Fr2Am3O6 in C2/m by DFT (r2SCAN) → calculated E<sub>g</sub> (insulating spin channel) 4.10 eV
PuCe<sub>2</sub>O<sub>4</sub>Te in P4/mmm by r2SCAN+U → calculated E<sub>g</sub> (insulating spin channel) 1.92 eV
Ni<sub>2</sub>MgO<sub>4</sub> in Cmcm by r2SCAN+U → calculated E<sub>g</sub> (insulating spin channel) 2.38 eV
Cu<sub>2</sub>Ag<sub>4</sub>F<sub>9</sub> in C2/c by r2SCAN+U → calculated E<sub>g</sub> (insulating spin channel) 2.14 eV